DFT results

formula & theory & shortest bond from adsorbate Si to surface Co [Å] & shortest bond from adsorbate I to surface Co [Å] & Si-H bond length within the adsorbate [Å] & Si-I bond length within the adsorbate [Å] \\
\hline
SiH2I/CoSi2(110) with mixed Co/Si termination & rev-vdW-DF2 & 2.25 & 2.66 & 1.50 & 2.71 \\